First-principles data

Task: estimate the DFT-PBEsol result for NbW [Cmmm, No. 65] (at 2.5 GPa).
Answer: electron-phonon coupling parameter 0.269 and electronic MFP λ_e (T = 300 K) 16.79 nm

Task: estimate the DFT-PBEsol result for tungsten triselenide [P2_1/c, No. 14].
Answer: theoretical density 7.946 g/cc, mean distance to the closest neighbouring atom 2.463 Å, a-axis length 8.683 Å, unit-cell parameter b 8.941 Å, cell length c 12.43 Å and angle β between the conventional lattice vectors a and c 133.2 degrees

Q: What does DFT-PBEsol give for Zn2GeSiN4 [I-42m, No. 121]?
A: The hole eff. mass (directional harmonic avg.) is 1.224 m0, the G_VRH is 107.3 GPa, the E_Hill is 273.1 GPa, the c11 is 284.5 GPa and the c12 is 169.0 GPa.

Q: What does DFT-r2SCAN give for zinc-blende aluminium nitride (-1.5% biaxial strain in the (001) plane)?
A: The theoretical density is 3.318 g/cc, the mean distance to the closest neighbouring atom is 1.882 Å, the minimum first-shell distance around Al is 1.882 Å, the longest Al–neighbour distance in the first coordination sphere is 1.882 Å and the ε_⊥ (normal to the (001) plane) is 1.525 %.
In the lab, unstrained AlN (wurtzite, P63mc) shows a density of 3.26 g/cm³ (300 K).

Task: estimate the DFT-r2SCAN result for NbV3Ni8 [Immm, No. 71] (+1% biaxial strain in the (001) plane, other dimensions held).
Answer: mean distance to the closest neighbouring atom 2.453 Å, minimum first-shell distance around Nb 2.512 Å and longest Nb–neighbour distance in the first coordination sphere 2.624 Å

Q: What does r2SCAN+rVV10 give for ScZr4Mg [Cmmm, No. 65]?
A: The density of electronic states g(E) within roughly 0.2 eV on either side of the Fermi level is 1.169 states/eV per atom.

Q: What does r2SCAN+SOC give for MgRh5 [R32] (+2.4% biaxial strain in the (0001) plane)?
A: The mean atomic volume is 14.4 A^3/atom.

Q: What does DFT-r2SCAN give for LaZnAl2Si [I4mm]?
A: The density of electronic states g(E) within roughly 0.2 eV on either side of the Fermi level is 0.474 states/eV per atom, the Drude plasma energy ħω_p averaged over directions is 4.960 eV, the ω_p (basal plane) is 4.676 eV, the Drude plasma frequency for light polarized along c is 5.483 eV, the directionally averaged resistivity–mean free path product is 12.99 10⁻¹⁶ Ω m² and the bulk resistivity × MFP, basal plane is 15.44 10⁻¹⁶ Ω m².

Q: What does DFT-PBEsol give for Hf3Au2 [I4/mmm]?
A: The c33 is 175.9 GPa, the c44 is 90.05 GPa, the ν (Hill average) is 0.314, the longitudinal sound speed in the polycrystalline material is 3.688 km/s, the speed of sound (shear waves, polycrystal) is 1.922 km/s and the Debye temperature from elastic constants is 238.2 K.

Q: What does DFT-PBEsol give for ordered In0.2Al0.8Sb [Cm, No. 8]?
A: The hole eff. mass (directional harmonic avg.) is 0.163 m0, the G_VRH is 27.18 GPa, the E_Hill is 69.32 GPa, the ν (Hill average) is 0.275 and the H_V (empirical estimate) is 4.104 GPa.

Task: estimate the DFT-r2SCAN result for Ag4O3 [I4_1/amd, No. 141].
Answer: theoretical density 7.045 g/cc, mean distance to the closest neighbouring atom 2.085 Å, a-axis length 6.469 Å, cell length c 10.80 Å and mean first-shell distance at the Ag site 2.107 Å

Q: What does SG4 give for TiTa5 [P2/m]?
A: The density of electronic states g(E) within roughly 0.4 eV on either side of the Fermi level is 1.415 states/eV per atom.

Q: What does DFT-r2SCAN give for antifluorite dicalcium silicide (+1.5% uniaxial strain along [001])?
A: The mean atomic volume is 31.0 A^3/atom.

Task: estimate the r2SCAN+SOC result for AuGaSSe [I2_12_12_1, No. 24].
Answer: E_f -0.41 eV atom⁻¹

Task: estimate the BLYP result for CdSc3O [Pm-3m].
Answer: E_f -1.43 eV atom⁻¹

Task: estimate the DFT-PBEsol result for Mo4V2C3 [P31m, No. 157] (remark: without LO-TO splitting).
Answer: highest optical phonon frequency at Γ 717 cm-1

Task: estimate the DFT (LDA) result for Hf3Cu2Ag [Cmm2] (remark: doubtful: it includes the strain energy of another functional's geometry).
Answer: E_f -0.11 eV atom⁻¹

Q: What does DFT-PBEsol give for TaCo2Al3 [P4/mmm, No. 123]?
A: The mean atomic volume is 12.9 A^3/atom.

Q: What does DFT-HSE06 give for chalcopyrite beryllium silicon nitride (at 10 GPa)?
A: The calculated lowest direct band-gap energy E_dir is 4.895 eV.

Q: What does MS0 give for InAl5P4As2 [P3m1]?
A: The mean atomic volume is 22.2 A^3/atom.

Task: estimate the PBEsol+DMFT result for HfMnAuRh [F-43m, No. 216].
Answer: maximum long-time d-shell magnetic moment in the paramagnetic phase 3.865 μB and instantaneous d-shell moment (maximum over sites) 3.962 μB

Task: estimate the DFT-PBEsol result for PtAg3 [Pm-3m, No. 221] (+2% biaxial strain in the (111) plane, other dimensions held).
Answer: softest optical mode frequency at q = 0 (negative if unstable) 105.6 cm-1

Q: What does rigid-ion Morse (force field) give for Sn3GeO8 [Immm]?
A: The mean atomic volume is 11.3 A^3/atom.

Task: estimate the DFT-r2SCAN result for Fe3PtMn2 [Cmmm] (on the lattice of Fe3PtPd2) (remark: without LO-TO splitting).
Answer: highest optical phonon frequency at Γ 286 cm-1

Q: What does rSCAN give for L12 MnNi3 [Pm-3m] (-1.6% biaxial strain in the (001) plane)?
A: The magnetic moment is 1.37 Bohr magnetons per atom.
Experimentally, unstrained MnNi3 (Cu3Au(L1_2) type, ordered, Pm-3m) has a saturation moment per atom of 1.1 μB (extrapolated to 0 K, highest reported value).

Q: What does DFT-HSE06 give for LaIrH6 [R-3m, No. 166]?
A: The calculated band gap is 3.57 eV.

Q: What does MACE-MPA-0 (machine-learned potential) give for In2ScAl2N5 [R3m, No. 160]?
A: The softest optical mode frequency at q = 0 (negative if unstable) is 56.41 cm-1.

Task: estimate the SOGGA result for Sc2InAlN4 [Pm, No. 6] (remark: without LO-TO splitting).
Answer: highest optical phonon frequency at Γ 670 cm-1

Q: What does BEEF-vdW give for AgTaCl6 [R-3, No. 148] (+0.75% biaxial strain in the (0001) plane) (remark: without LO-TO splitting)?
A: The highest optical phonon frequency at Γ is 356 cm-1.

Q: What does WC give for YCuAu4 [R3m, No. 160] (remark: doubtful: it includes the strain energy of another functional's geometry)?
A: The E_f is -0.47 eV atom⁻¹.

Q: What does PET-OMat-S (machine-learned potential) give for IrSiGe [Pmn21]?
A: The E_f is -0.34 eV atom⁻¹.

Task: estimate the DFT-r2SCAN result for Hf5TiS6 [P-62m, No. 189] (+1% biaxial strain in the (0001) plane).
Answer: a-axis length 5.911 Å, cell length c 6.750 Å, theoretical density 9.208 g/cc, mean distance to the closest neighbouring atom 2.579 Å, minimum first-shell distance around S 2.563 Å and longest S–neighbour distance in the first coordination sphere 2.617 Å